Within DFT-PBEsol, Y2ScAlN4 (C2/m) (-1% uniaxial strain along [010]) is found to have a longest Y–X distance (X = first-shell neighbor) of 2.378 Å and an average strain perpendicular to the loading direction of 0.281 %.